First-principles data

SevenNet-l3i5 (machine-learned potential) gives tetragonal NaCu₂VS₄ (space group P4̄2m) (uniaxial strain ε = +2.4% along [110]) a total energy per atom referenced to zero strain of 1.587 meV/atom and a stress along the uniaxial loading direction (positive for tension) of 0.864 GPa.

PET-OMAD-S (machine-learned potential) gives hexagonal HfBi (space group P6₃/mmc) (remark: without LO-TO splitting) a highest phonon wavenumber at q = 0 (without LO–TO splitting) of 155 1/cm.

HSE06 predicts that monoclinic Ga₃Al₂P₄Sb (space group Cm) has a calculated VBM–CBM gap of 1.4 eV.

BEEF-vdW predicts that monoclinic Ti₆P₃Se₄S₂ (space group C2/m) (in the unit cell of Hf₆P₃Se₄S₂) has a density of states within about 0.4 eV of the Fermi energy of 0.530 states/eV per atom.

r²SCAN+D3(BJ) predicts that monoclinic C₄H₉N₅ (space group C2/c) (biaxially strained by -0.5% in the (001) plane) has a CBM effective mass of 3.96 m_e.

LAK gives trigonal V₂SnO₆ (space group P3̄1m) (collinear AFM, moments changing sign from one (0001) plane to the next) a calculated VBM–CBM gap of 0.0 eV.

HISS predicts that tetragonal MoCo₃Pt₂Ni₂ (space group P4̄m2) (at a pressure of 4 GPa) has a calculated VBM–CBM gap of 0.0 eV.

SG4 gives monoclinic Na₂SiS₃ (space group C2/m) a calculated minimum direct band gap of 2.512 eV.

B3LYP predicts that tetragonal Mg₂Hg₃Te₅ (space group I4̄m2) has a calculated VBM–CBM gap of 1.3 eV.

r²SCAN predicts that triclinic Ta₂Mo₈AlNi (space group P1̄) has a calculated density of 10.80 g/cm3, a nearest-neighbor distance averaged over all atoms of 2.663 Å, a lattice parameter a of 5.159 Å, a b of 6.375 Å, a unit cell dimension c of 6.872 Å and a ⟨d⟩ from the Ta site to its 14 NNs of 2.924 Å.

r²SCAN predicts that triclinic NbZrW₂C₄ (space group P1̄) has a calculated density of 11.20 g/cm3, a nearest-neighbor distance averaged over all atoms of 2.207 Å, a lattice parameter a of 6.311 Å, a b of 6.311 Å and a unit cell dimension c of 6.311 Å.

HSE06 gives GePb5C2 (space group Pm) (remark: doubtful: the k-mesh, or the interpolation on it, may be too coarse) a density of states within about 0.2 eV of the Fermi energy of 0.362 states/eV per atom.

PBEsol predicts that tetragonal NiCoGe (space group I4mm) has a calculated density of 9.311 g/cm3, a nearest-neighbor distance averaged over all atoms of 2.400 Å, a lattice parameter a of 2.842 Å and a ⟨d⟩ from the Ni site to its 14 NNs of 2.622 Å.

HSE06+D3 predicts that monoclinic C₁₀H₁₀Br₆IN₂P (space group C2/m) (at a pressure of 1 GPa) has a calculated minimum direct band gap of 1.677 eV.

optPBE-vdW predicts that tetragonal Fe₂CoPd₉ (space group P4/mmm) (under +4.5% shear between [001] and [100]) has a density of states within about 0.4 eV of the Fermi energy of 1.135 states/eV per atom, a spin polarization near the Fermi level of -52.89 % and a maximum local spin moment of 3.192 μB.

rev-vdW-DF2 predicts that tetragonal Rb₂TlScCl₆ (space group P4/mmm) has a density of states within about 0.2 eV of the Fermi energy of 0.171 states/eV per atom.